Computed values

NaGdHgF6 (P3); r²SCAN (remark: the magnetic order is undecided); largest site-resolved magnetic moment 6.88 μB; magnetisation μ_0M 0.72 T; energy by which FM order is favored over the best competing order 0.0 meV per magnetic atom